Simulation summary

MgPtIn, (110)-oriented film, ~11 Å thick, outermost In replaced by Cd by HISS+SOC → work function 3.9 eV
(11-20)-oriented rhombohedral MnFe3Ni surface in R3m, film thickness 7.3 Å by r²SCAN (remark: doubtful) → work function 4.0 eV
(10-10)-oriented hexagonal Mg2MnNi3 surface in P63/mmc, film thickness 12.7 Å by PBEsol → work function 4.0 eV
(010)-oriented monoclinic Cs4PtO4 surface in C2/m, film thickness 13.2 Å by LDA → work function 3.3 eV